{"formula": "ZrCp(NMe2)3 adsorbed on Ge(100)-(2×1), with one H on each dimer atom", "case": "coverage 0.78 per nm², reacted: ZrC11H24N3 (with H from the surface, on Ge)", "xc": "rev-vdW-DF2//r2SCAN+rVV10", "remark": "not checked against measurements; other products may be lower", "reactive adsorption energy relative to the gas-phase molecule (negative = exothermic) [eV]": -0.92}
{"formula": "SiH2(NEt2)2 adsorbed on bare Cu2O(111)", "case": "coverage 0.81 per nm², reacted: split into SiC8H21N2 (on Cu and O) and H (on Cu), 1 Si-H bond opened", "xc": "r2SCAN+rVV10", "remark": "not checked against measurements; other products may be lower", "reactive adsorption energy relative to the gas-phase molecule (negative = exothermic) [eV]": -3.21}
{"formula": "SiH2(NHtBu)2 adsorbed on bare Pd(111)", "case": "coverage 0.61 per nm², reacted: split into SiC8H20N2 (on Pd) and 2 × H (on Pd), 2 Si-H bonds opened", "xc": "r2SCAN+rVV10", "remark": "this method missed its lab check", "reactive adsorption energy relative to the gas-phase molecule (negative = exothermic) [eV]": -4.48}
{"formula": "HfCp(NMe2)3 adsorbed on bare β-Si3N4(0001)", "case": "coverage 0.67 per nm², reacted: split into HfC11H22N3 (on N and Si) and H (on N), 1 C-H bond opened", "xc": "rev-vdW-DF2//r2SCAN+rVV10", "remark": "not checked against measurements; the surface is metastable, as it has a lower form; other products may be lower", "reactive adsorption energy relative to the gas-phase molecule (negative = exothermic) [eV]": -5.69}
{"formula": "TaCl5 adsorbed on bare bixbyite In2O3(111)", "case": "coverage 0.56 per nm², reacted: split into TaCl4 (on In and O) and Cl (on In), 1 Ta-Cl bond opened", "xc": "rev-vdW-DF2//r2SCAN+rVV10", "remark": "not checked against measurements; other products may be lower", "reactive adsorption energy relative to the gas-phase molecule (negative = exothermic) [eV]": -3.07}
{"formula": "SiH2Cl2 adsorbed on AlN(10-10), with one F on each top Al and one H on each top N", "case": "coverage 1.08 per nm², reacted: split into SiH2FCl (with F from the surface, unbound) and Cl (on Al), 1 Si-Cl bond opened", "xc": "ωB97M-V//r2SCAN+rVV10", "remark": "not checked against measurements; other products may be lower", "reactive adsorption energy relative to the gas-phase molecule (negative = exothermic) [eV]": -0.78}
{"formula": "SiH₂I₂ adsorbed on the clean In₀.₅Ga₀.₅As(110) surface", "case": "coverage 0.69 per nm², reacted: split into SiH2I (on As) and I (on In), 1 I-Si bond opened", "xc": "ωB97M-V//r2SCAN+rVV10", "remark": "the same calculation in r2SCAN+rVV10 missed its lab check; the alloy is an ordered stand-in; other products may be lower", "reactive adsorption energy relative to the gas-phase molecule (negative = exothermic) [eV]": -1.96}
{"formula": "adsorbed N₂O on bare Cu(100)", "case": "coverage 0.99 per nm², reacted: split into N2 (on Cu) and O (on Cu), 1 N-O bond opened", "xc": "r2SCAN+rVV10", "remark": "this method missed its lab check; other products may be lower", "reactive adsorption energy relative to the gas-phase molecule (negative = exothermic) [eV]": -3.07}
{"formula": "bare m-HfO₂(001) with adsorbed NF₃", "case": "coverage 0.95 per nm², reacted: split into N (on O) and 3 × F (on Hf), 3 F-N bonds opened", "xc": "r2SCAN+rVV10", "remark": "not checked against measurements; the surface is metastable, as it has a lower form; other products may be lower", "reactive adsorption energy relative to the gas-phase molecule (negative = exothermic) [eV]": -8.55}
{"formula": "hexafluoroacetylacetone (enol) adsorbed on Si(100)-(2×1), with one NH2 and one H on each dimer, and every NH2 on the same side of the row", "case": "coverage 0.85 per nm², reacted: 1 of its O on 1 Si, 1 of its C on 1 Si, inserted into a surface bond, and in the surface 1 Si-Si bond opened", "xc": "RPBE-D3//r2SCAN+rVV10", "remark": "not checked against measurements; other products may be lower", "reactive adsorption energy relative to the gas-phase molecule (negative = exothermic) [eV]": -0.96}
{"formula": "AlMe2(OiPr) adsorbed on GaN(0001), with OH on three in four of the top Ga atoms and H2O on the rest", "case": "coverage 0.95 per nm², reacted: AlC5H14O (with H from the surface, on O)", "xc": "rev-vdW-DF2//r2SCAN+rVV10", "remark": "not checked against measurements; the slab has an unscreened polarization field; counts from the monomer, though the vapour can be largely dimers; the surface is metastable, as it has a lower form; other products may be lower", "reactive adsorption energy relative to the gas-phase molecule (negative = exothermic) [eV]": -1.93}
{"formula": "hexafluorobutadiene adsorbed on bare hexagonal La2O3(0001)", "case": "coverage 0.83 per nm², reacted: split into 3 × F (on La) and C4F3 (on La and O), 3 C-F bonds opened", "xc": "ωB97M-V//r2SCAN+rVV10", "remark": "not checked against measurements; other products may be lower", "reactive adsorption energy relative to the gas-phase molecule (negative = exothermic) [eV]": -5.38}
{"formula": "Hf(NMe2)4 adsorbed on hydroxylated monoclinic ZrO2(-111), with 2.3 terminal OH, 2.3 bridging OH and 2.3 H2O per nm²", "case": "coverage 0.75 per nm², reacted: HfC8H25N4 (with H from the surface, on O and Zr)", "xc": "ωB97M-V//r2SCAN+rVV10", "remark": "not checked against measurements; other products may be lower", "reactive adsorption energy relative to the gas-phase molecule (negative = exothermic) [eV]": -3.61}
{"formula": "AlMe2(OiPr) adsorbed on bare β-Ga2O3(010)", "case": "coverage 0.73 per nm², reacted: split into AlC4H10O (on Ga and O) and CH3 (on Ga), 1 Al-C bond opened", "xc": "r2SCAN+rVV10", "remark": "not checked against measurements; counts from the monomer, though the vapour can be largely dimers; the surface is metastable, as it has a lower form; other products may be lower", "reactive adsorption energy relative to the gas-phase molecule (negative = exothermic) [eV]": -6.47}
{"formula": "SiMe3Cl adsorbed on GaAs(110), with one OH on each top Ga and one H on each top As", "case": "coverage 0.74 per nm², reacted: split into SiC3H9 (on O) and Cl (on Ga), 1 Si-Cl bond opened", "xc": "ωB97M-V//r2SCAN+rVV10", "remark": "not checked against measurements; the surface is metastable, as it has a lower form; other products may be lower", "reactive adsorption energy relative to the gas-phase molecule (negative = exothermic) [eV]": -1.53}
{"formula": "Cl₂ + bare TiN(111) (Ti-terminated) system", "case": "coverage 1.08 per nm², reacted: split into 2 × Cl (on Ti), 1 Cl-Cl bond opened", "xc": "r2SCAN+rVV10", "remark": "this method missed its lab check; the slab's magnetism is unchecked; the slab's magnetism is probably much exaggerated", "reactive adsorption energy relative to the gas-phase molecule (negative = exothermic) [eV]": -8.14}